compound; symmetry; system; functional; result
tetragonal BaHg2PAs; #99; at the lattice parameters of BaSn2PAs; DFT-HSE06; theoretical band gap Eg 0.00 eV
tetragonal MgSc2ZrO6 (magnesium scandium zirconium oxide); #123; -; DFT-PBEsol; formation energy per atom -2.61 eV per atom